First-principles data

Crystal, Symmetry, Case, Method, Remark, Formation energy [eV per atom]
tin monophosphide, P6₃/mmc, started as wurtzite, DFT (PBE), -, 0.02
tungsten vanadium carbide WVC₂, Pmm2, -, PET-OMAD-S (machine-learned potential), -, -0.26
Pb2ZrRuO6, P4/mmm, -, DFT-LDA, -, -2.02
Pb₂SnSe₂Te, Imm2, -, DFT (PBEsol), -, -0.43
barium zirconium titanium oxide Ba₂ZrTiO₆, Fm3̄m, -, DFT (PBEsol), -, -3.34
TiSiC2, P3m1, -, SCAN, -, -0.23
InAlPAs, P4̄m2, -, r²SCAN+SOC, doubtful: it includes the strain energy of another functional's geometry, -0.51
ZnSiN2, R3m, -, DFT (PBEsol), -, -0.60